a-SiO2 (4.1 OH/nm²), reaction O-H* + Hf(NMe2)4 → O-Hf(NMe2)3* + HNMe2 (Hf(NMe2)4 = tetrakis(dimethylamido)hafnium) at a full inhibitor layer of trimethoxy(phenyl)silane (bound by SiPh(OMe)3 + H* → SiC8H11O2* + CH4O; 2.1 per nm²), surface cell area 1.45 nm² by r2SCAN+rVV10 (remark: one patch of a glass that a learned potential made; the slab has a lower form) -> net Bader charge of the reacting O atom at the TS -1.52 e, net Bader charge of the reacting H atom at the TS 0.59 e, net Bader charge of the reacting Hf atom at the TS 2.46 e, net Bader charge of the reacting N atom at the TS -1.25 e